Computed values

Within r2SCAN+rVV10, amorphous silicon potassium boron oxide (K/(Si+K+B) = 0.3, B/(Si+K+B) = 0.16) (remark: a learned potential made the glass) is found to have a bond length averaged over all bonds of 2.130 Å and a formation energy relative to the pure elements of -2.76 eV per atom. a-SiMgBON (23.1 at.% Si, 17.1 at.% Mg, 2.6 at.% B, 37.2 at.% O and 20 at.% N) was studied in r2SCAN+rVV10 (remark: a learned potential made the glass), where its bond length averaged over all bonds equals 1.850 Å and its formation energy relative to the pure elements equals -2.26 eV per atom.